| Compound | Symmetry | System | Functional | Remark | Result | lab value |
|---|---|---|---|---|---|---|
| hexagonal zirconium aluminum nitride Zr5Al3N | P63/mcm, no. 193 | neutral V_N | DFT-r2SCAN | - | total magnetic moment difference (cell with one vacancy minus perfect cell) 0.00 μ_B | - |
| orthorhombic Sc4Sb3Te (010) | Cmmm, no. 65 | - | DFT-r2SCAN | on the ScSb side of (010), O next to Sc, H to Sb and Sc | dissociation barrier of adsorbed H2O (r2SCAN) 0.89 eV; kinetic barrier to dissociative adsorption of H2O gas with the r2SCAN meta-GGA 0.04 eV; adsorption energy ΔE_ads of H2O dissociated into neighboring fragments, calculated with r2SCAN -0.35 eV; H2O dissociation TS energy (r2SCAN) 0.04 eV | - |
| MgCu4In | F-43m | (100) surface | DFT-PBEsol | - | E_vac − E_F 4.0 eV | - |
| A15 Nb3In (211) | - | - | DFT-r2SCAN | - | E_vac − E_F 4.0 eV | - |
| monoclinic potassium manganese fluoride K2Mn3F8 | C2/m, no. 12 | - | r2SCAN+U | the magnetic order is undecided | net magnetic moment μ 1.2 μ_B/atom | - |
| orthorhombic intermetallic EuMg2Ag | Cmcm, no. 63 | - | DFT-r2SCAN | - | average volume per atom 25 Å³/atom | - |
| tetragonal intermetallic Ce2NiGa12 | P4/nbm, no. 125 | - | DFT-r2SCAN | - | maximum magnetic moment on an individual atom 0.97 μ_B; μ_0M_s 0.00 T; modulus of the electron spin polarization P(E_F) 0.00 %; energy of the lowest non-ferromagnetic order relative to the ferromagnetic state -4 meV per magnetic atom | - |
| YZr4N4 | I4/m | neutral N vacancy | DFT-r2SCAN | - | total magnetic moment difference (cell with one vacancy minus perfect cell) 0.00 μ_B | - |
| monoclinic neodymium nickel cobalt oxide Nd2NiCoO6 | P21/c, no. 14 | - | DFT-r2SCAN | - | average volume per atom 11 Å³/atom | - |
| monoclinic silver zinc gallium selenide AgZnGaSe3 | Cm, no. 8 | neutral V_Ag | r2SCAN+rVV10 | - | total magnetic moment difference (cell with one vacancy minus perfect cell) 0.00 μ_B | - |
| orthorhombic intermetallic Y2FeCo2 (013) | Immm, no. 71 | - | DFT-r2SCAN | - | specific surface energy 1.4 J m-2 | - |
| rhombohedral gallium selenide Ga2Se3 | R-3m, no. 166 | - | r2SCAN+rVV10 | - | calculated band gap E_g 0.0 eV | Ga2Se3 (phase not stated): band gap = 2.0 eV |
| beta-CdP2 | - | Ag_Cd | the study of a defect (r2SCAN, along one configuration coordinate) | - | FWHM of the defect emission band at 300 K 0.18 eV; defect Huang-Rhys factor S 3.4 | - |
| tetragonal ordered Mg0.5Zn0.5Se | I-42d, no. 122 | - | G0W0 from r2SCAN (with r2SCAN's spin-orbit coupling added) | - | calculated E_g^dir (G0W0+SOC) 3.51 eV; calculated ΔE_g (direct minus fundamental, SOC-corrected G0W0) 0.00 eV | - |
| cubic Ni2GeO4 | Fd-3m, no. 227 | ion: Li, by: interstitial, directions: 1 | r2SCAN (on a learned potential's structures, which DFT didn't relax again where its forces were small, with any size correction from that potential's own relaxations) | - | interstitial Li migration barrier along the lowest-energy path 0.3 eV | - |
| tetragonal Y2Hf2O5Se2 | I4/mmm, no. 139 | - | r2SCAN+rVV10 | - | formation enthalpy -3.4 eV per atom | - |
| cubic intermetallic FeIr7 | Fm-3m, no. 225 | - | DFT-r2SCAN | - | average volume per atom 14 Å³/atom | - |
| Cu16In7Al8BSe16S16 | P1 | - | r2SCANh | - | calculated band gap including spin-orbit coupling 1.74 eV; calculated density 4.77 g/cc; energy above the convex hull of competing phases 48 meV atom⁻¹ | - |
| triclinic barium titanium nitride Ba5Ti2N6 | P-1, no. 2 | - | DFT-HSE06 | - | calculated minimum direct band gap 2.50 eV; calculated band gap including spin-orbit coupling 2.42 eV | - |
| monoclinic barium indium tantalum oxide Ba7InTa16O48 | Cm, no. 8 | - | B3LYP | - | calculated band gap E_g 1.8 eV | - |
| trigonal InGeO3 | P-31m, no. 162 | - | DFT-r2SCAN | - | E_b (hydrogenic acceptor) 254.3 meV; a_B* of a hydrogen-like acceptor 3.4 Å; hydrogenic donor binding energy 56.2 meV; donor Bohr radius 14.7 Å; static relative permittivity ε_r screening a point charge 8.7 | - |
| monoclinic silver tin arsenide AgSn2As3 | Cc, no. 9 | - | DFT-HSE06 | - | calculated band gap E_g 0.0 eV | - |
| cubic zinc gallium sulfide Zn26GaS27 | F-43m, no. 216 | - | DFT-PBEsol | - | average volume per atom 19 Å³/atom | - |
| orthorhombic intermetallic Co2Ni | Pnma, no. 62 | - | DFT-r2SCAN | - | net magnetic moment μ 1.5 μ_B/atom | - |